DFT results

We ran HSE06 on Ti8Ge15RuO48 in P1 and found that its net magnetic moment is 0.0 μB per atom.
When the (100) facet of NaLaNi4In4 in P2/m is calculated with RPBE (remark: relaxed again to a volume 10% larger than its try's), the adsorption energy of C by RPBE is 2.36 eV, the adsorption energy of O by RPBE is 0.15 eV and the adsorption energy of C less that of O by RPBE is 2.21 eV.
We ran r2SCANh on GaTaMo2Te3 in P21/m and found that its volume is 26 Å³ per atom.
We ran r2SCAN with independent particles and HSE06's gap, where absorption reaches 1 per μm on BiRhO3 in Cmcm (gap: HSE06, wavelength: 589, thickness: 500) (remark: by direct transitions alone, 0.32 eV above the indirect gap) and found that its photon energy at which absorption reaches 1 per μm is 2.32 eV.